Simulation summary

We ran ωB97M-V/SMD//B3LYP-D4 with no outer waters on [Ru(C2HO4)(H2O)5]+ in water (octahedral, singlet, ligand bound by 1 carboxyl O, protonated at carboxyl O; ligand, in any protonation state: oxalate) and found that its Ru–O(carboxyl) Wiberg bond index is 0.35, its lowest Ru–OH2 Wiberg bond index is 0.27 and its highest Wiberg bond index (WBI) between Ru and a coordinated water molecule is 0.31.